Simulation summary

At the HSE06 level, the Ba-Sc pair (BaHf–ScHf) in baddeleyite-type HfO2 shows a pair binding energy (Fermi level in the middle of the gap, positive if bound) of -0.21 eV and a pair binding energy (Fermi level at the conduction band minimum, positive if bound) of -0.21 eV.